Calculated properties

compound	space group	case	method	result
Y3Fe2Zn	P4/mmm	-	TASK	density of states within about 0.2 eV of the Fermi level 1.290 states/eV per atom; spin polarisation near the Fermi level -51.16 %; largest spin moment on one atom 2.693 μB
tetragonal Zn₃CoN	#123	-2% uniaxial strain along [001]	r²SCAN	density of states within about 0.2 eV of the Fermi level 0.257 states/eV per atom; spin polarisation near the Fermi level -7.89 %; largest spin moment on one atom 0.857 μB; energy relative to the unstrained cell 4.587 meV/atom; uniaxial stress, positive in tension -6.021 GPa